DFT results

We ran PET-MAD-S 1.6 (machine-learned potential) on GeSi₂ (space group Cm) and found that its shear modulus (Hill average) is 50.65 GPa and its Young's modulus (Hill average) is 125.9 GPa.

We ran r2SCAN+D3(BJ) on Ta2WMoS8 (space group Cm) (+2.4% biaxial strain in the (001) plane) and found that its longest distance from W to its first shell of neighbours is 2.436 Å and its strain normal to the (001) plane is -1.176 %.

We ran r2SCAN+rVV10 on Cu₂Se₂Tl (space group I4/mmm) (+2.4% (100) biaxial strain, out-of-plane dimension fixed) and found that its density of states within about 0.2 eV of the Fermi level is 0.448 states/eV per atom.

We ran WC on LiNbO3-type MgO₃Si (biaxial ε_∥ = +2.4%, (0001) plane) and found that its computed band gap is 4.56 eV. In experiments on unstrained MgO3Si (enstatite, Pbca), the band gap is 8.8 eV (300 K, normal-incidence specular reflectance).

We ran HSE06@PBE on CdMgO₄Zn₂ (space group Pm) and found that its computed band gap is 2.32 eV.

We ran GGA-PBE on CdF₃Rb (space group Pm-3m) (biaxial ε_∥ = -0.75%, (110) plane) and found that its volume is 18.1 Å³ per atom.

When Mn₈ZnZr₃ (space group Cm) is calculated with GGA-PBE, the largest spin moment on one atom is 1.840 μB.

When In2AlAs2Sb (space group P3m1) (at 1 GPa) is calculated with r²SCAN (remark: without LO-TO splitting), the highest zone-center phonon frequency is 323 cm⁻¹.